Task: estimate the a search for surface states (r2SCAN) result for CdCu2GeSe2S2 (C2).
Answer: calculated surface Eg with a semi-local functional 0.44 eV